Calculations on Rh₇Nb (Fm3̄m, cubic) with PBEsol yield an energy of formation of -0.25 eV/atom.